Calculated properties

Calculations on CdZnTiSe4 in I-4 with PBE0 yield a computed E_g of 2.79 eV.
Calculations on Ta3PbC in Cmcm with vdW-DF yield an electronic density of states near the Fermi level (within about 0.2 eV) of 0.617 states/eV per atom.